First-principles data

* Be2SnGeP4 (I-4): PET-OMAD-S (machine-learned potential) shear modulus (Hill average) 50.00 GPa, Young's modulus (Hill average) 124.0 GPa, elastic constant C11 127.1 GPa, elastic constant C12 55.77 GPa, elastic constant C13 55.65 GPa, elastic constant C33 128.6 GPa
* CsTlSnF6 (P312): DFT (PBEsol) shear modulus (Hill average) 5.13 GPa, Young's modulus (Hill average) 13.87 GPa, elastic constant C11 32.63 GPa, elastic constant C12 24.90 GPa, elastic constant C13 9.92 GPa, elastic constant C33 12.89 GPa
* MgCdZnS3 (P1, No. 1): MACE-MPA-0+D3(BJ) (machine-learned potential) shear modulus (Hill average) 20.56 GPa, Young's modulus (Hill average) 55.89 GPa, Poisson's ratio (Hill average) 0.359, longitudinal speed of sound in a polycrystal 5.012 km/s, transverse speed of sound in a polycrystal 2.351 km/s, elastic Debye temperature 280.4 K
* HgBeZnTe3 (P3m1): PET-MAD-S 1.6 (machine-learned potential) shear modulus (Hill average) 22.26 GPa, Young's modulus (Hill average) 57.45 GPa, elastic constant C11 74.18 GPa, elastic constant C12 28.90 GPa, elastic constant C13 27.34 GPa, elastic constant C33 98.39 GPa
* AuGaTe2 (I-42d, No. 122): PET-OMat-S (machine-learned potential) shear modulus (Hill average) 19.66 GPa, Young's modulus (Hill average) 51.21 GPa, elastic constant C11 60.45 GPa, elastic constant C12 35.55 GPa, elastic constant C13 34.53 GPa, elastic constant C33 58.03 GPa
* Pt2CuAl (I4/mmm): PET-OMat-S (machine-learned potential) shear modulus (Hill average) 72.30 GPa, Young's modulus (Hill average) 192.8 GPa, elastic constant C11 267.4 GPa, elastic constant C12 157.3 GPa, elastic constant C13 160.7 GPa, elastic constant C33 243.3 GPa
* Lu2AuCuGe2 (P3m1): PET-OMAD-S (machine-learned potential) shear modulus (Hill average) 51.25 GPa, Young's modulus (Hill average) 131.4 GPa, elastic constant C11 178.0 GPa, elastic constant C12 95.31 GPa, elastic constant C13 55.88 GPa, elastic constant C33 146.5 GPa
* BaAuCuZn (R3m, No. 160): SevenNet-l3i5 (machine-learned potential) shear modulus (Hill average) 14.33 GPa, Young's modulus (Hill average) 39.09 GPa, elastic constant C11 84.60 GPa, elastic constant C12 42.64 GPa, elastic constant C13 30.04 GPa, elastic constant C33 65.22 GPa
* ordered Al0.75In0.25OCl (Fmm2, No. 42): rVV10 shear modulus (Hill average) 29.36 GPa, Young's modulus (Hill average) 73.27 GPa, highest zone-centre vibration of the computed cell 765.2 cm⁻¹, energy of mixing from InOCl and AlOCl in the Pmmn structure 36.05 meV/atom, Poisson's ratio (Hill average) 0.248
* VRuF6 (R-3, No. 148): PET-OMat-S (machine-learned potential) shear modulus (Hill average) 27.51 GPa, Young's modulus (Hill average) 63.56 GPa, elastic constant C11 61.55 GPa, elastic constant C12 -6.83 GPa, elastic constant C13 29.36 GPa, elastic constant C33 80.51 GPa
* ordered Rb2PtSTe0.5Se0.5 (Cm, No. 8): DFT (r2SCAN) shear modulus (Hill average) 14.66 GPa, Young's modulus (Hill average) 38.13 GPa, Poisson's ratio (Hill average) 0.300, longitudinal speed of sound in a polycrystal 3.015 km/s, transverse speed of sound in a polycrystal 1.611 km/s
* Hf2Ti2CN3 (P3m1, No. 156): SevenNet-l3i5 (machine-learned potential) shear modulus (Hill average) 118.4 GPa, Young's modulus (Hill average) 305.1 GPa, elastic constant C11 423.6 GPa, elastic constant C12 163.8 GPa, elastic constant C13 125.6 GPa, elastic constant C33 480.4 GPa
* AsInO3 (Pna21): DFT (PBEsol) shear modulus (Hill average) 49.04 GPa, Young's modulus (Hill average) 126.1 GPa, Poisson's ratio (Hill average) 0.286, longitudinal speed of sound in a polycrystal 5.140 km/s, transverse speed of sound in a polycrystal 2.814 km/s
* GaNbO4 (I-4m2, No. 119): PET-OMat-S+D3(BJ) (machine-learned potential) shear modulus (Hill average) 41.34 GPa, Young's modulus (Hill average) 114.7 GPa, elastic constant C11 308.8 GPa, elastic constant C12 134.6 GPa, elastic constant C13 135.9 GPa, elastic constant C33 172.3 GPa
* ordered GaAs0.8Sb0.2 (I-4, No. 82): PET-OMat-S (machine-learned potential) shear modulus (Hill average) 36.79 GPa, Young's modulus (Hill average) 90.35 GPa, elastic constant C11 97.11 GPa, elastic constant C12 30.53 GPa, elastic constant C13 38.24 GPa, elastic constant C33 90.09 GPa
* Sc3In3Sn2GeAl3 (P-1, No. 2): PET-OMat-S (machine-learned potential) shear modulus (Hill average) 24.33 GPa, Young's modulus (Hill average) 65.22 GPa, highest zone-centre vibration of the computed cell 239.9 cm⁻¹, energy of mixing from ScInSnAl and ScInGeAl in the Pmmm structure 5.059 meV/atom, Poisson's ratio (Hill average) 0.341, longitudinal speed of sound in a polycrystal 4.197 km/s
* ordered In0.2Ga0.8P0.8Sb0.2 (R3m, No. 160): PET-OMAD-S (machine-learned potential) shear modulus (Hill average) 31.20 GPa, Young's modulus (Hill average) 81.00 GPa, elastic constant C11 108.1 GPa, elastic constant C12 45.41 GPa, elastic constant C13 40.44 GPa, elastic constant C33 135.1 GPa
* Li2Mg2SbBi (P4mm, No. 99): PET-OMat-S (machine-learned potential) shear modulus (Hill average) 10.93 GPa, Young's modulus (Hill average) 28.51 GPa, elastic constant C11 57.51 GPa, elastic constant C12 2.02 GPa, elastic constant C13 12.60 GPa, elastic constant C33 49.69 GPa
* CaWO4 (P2/c, No. 13): DFT (PBEsol) shear modulus (Hill average) 34.56 GPa, Young's modulus (Hill average) 91.62 GPa, Poisson's ratio (Hill average) 0.325, longitudinal speed of sound in a polycrystal 4.628 km/s, transverse speed of sound in a polycrystal 2.354 km/s [measured: CaWO4 (I41/a): Young's modulus = 96 GPa; CaWO4 (tetragonal, I41/a): shear modulus = 37.41 GPa (293 K, Hill average of measured adiabatic single-crystal elastic constants), Poisson's ratio = 0.293 (295 K, Hill average of measured adiabatic single-crystal elastic constants), longitudinal speed of sound = 4.697 km/s (293 K, Hill average of measured adiabatic single-crystal elastic constants), transverse speed of sound = 2.466 km/s (293 K, Hill average of measured adiabatic single-crystal elastic constants)]
* K2BaCd2O4 (C2/m, No. 12): DFT (PBEsol) shear modulus (Hill average) 22.93 GPa, Young's modulus (Hill average) 58.82 GPa, Poisson's ratio (Hill average) 0.282, longitudinal speed of sound in a polycrystal 3.981 km/s, transverse speed of sound in a polycrystal 2.192 km/s
* ordered Mg0.4Cd0.2Zn0.4S (R3m, No. 160): PET-OMat-S (machine-learned potential) shear modulus (Hill average) 22.06 GPa, Young's modulus (Hill average) 58.78 GPa, elastic constant C11 89.50 GPa, elastic constant C12 45.25 GPa, elastic constant C13 38.13 GPa, elastic constant C33 105.0 GPa
* GaAl2InAs2PSb (Pm): DFT (PBEsol) shear modulus (Hill average) 33.20 GPa, Young's modulus (Hill average) 84.69 GPa, highest zone-centre vibration of the computed cell 402.1 cm⁻¹, energy of mixing from GaAl3As2PSb and GaIn3As2PSb in the Pm structure 0.043 meV/atom, Poisson's ratio (Hill average) 0.276, Vickers hardness (empirical estimate) 5.012 GPa
* SrAg2Se2 (P-3m1, No. 164): SevenNet-0 (machine-learned potential) shear modulus (Hill average) 14.54 GPa, Young's modulus (Hill average) 39.47 GPa, elastic constant C11 68.32 GPa, elastic constant C12 33.61 GPa, elastic constant C13 35.61 GPa, elastic constant C33 68.13 GPa
* PtPdSi (F-43m, No. 216): PET-OMAD-S (machine-learned potential) shear modulus (Hill average) 41.21 GPa, Young's modulus (Hill average) 115.5 GPa, elastic constant C11 243.9 GPa, elastic constant C12 172.9 GPa, elastic constant C44 45.50 GPa, Poisson's ratio (Hill average) 0.402